Calculated properties

formula & symmetry & method & Pd 4d orbital occupancy per atom & EF-referenced center of mass of the occupied Pd 4d partial DOS [eV] & Cu 3d orbital occupancy per atom & EF-referenced center of mass of the occupied Cu 3d partial DOS [eV] & Zn 3d orbital occupancy per atom & EF-referenced center of mass of the occupied Zn 3d partial DOS [eV] \\
\hline
PdCu3Zn6 & P21/m & r²SCAN & 9.6 & -3.43 & 9.8 & -3.46 & 10 & -7.80 \\